First-principles data

When a hexagonal wurtzite Ga₀.₆₇Sc₀.₃₃N(0001) slab between the Al-terminated (001) surfaces of two RhAl electrodes shorted together (8 cation planes thick, ordered alloy with zigzag chains of the rarer cation, CsCl-type RhAl strained to fit the film, abrupt single-domain model, at the interface that the polarization points away from) is calculated with r²SCAN+rVV10 (remark: not checked against measurements), the Sc(film)–Al(electrode) contacts per unit interface area is 9.4 per nm², the d_min(Sc_film–Al_electrode) is 2.90 Å and the average Sc(film)–Al(electrode) bond length is 3.12 Å.